DFT results

Within rVV10, C5H8Cl8Ta2O5 (space group P21/c) is found to have a bulk modulus of 13 GPa.
Within PET-OMat-S (machine-learned potential), Al8Cu3IrRu4 (space group Amm2) is found to have a bulk modulus of 164 GPa.
Within r2SCAN, ZrPdCuIn (space group F-43m) is found to have a bulk modulus of 141 GPa.
InSc2YAs (space group P4/mmm) was studied in SevenNet-0 (machine-learned potential), where its bulk modulus equals 64 GPa.
Ni3YB2 (space group P6/mmm) (same cell size and shape as YRh3B2) was studied in r2SCAN, where its bulk modulus equals 83 GPa.
ScGaIn4Sb6 (space group Pmm2) was studied in PET-OMAD-S (machine-learned potential), where its bulk modulus equals 43 GPa.
Pd7Ta6 (space group R-3m) (same cell size and shape as Ta6Ni7) was studied in PBEsol, where its bulk modulus equals 481 GPa.
Within r2SCAN, Ni4Pd3Fe (space group I4/mmm) is found to have a bulk modulus of 196 GPa.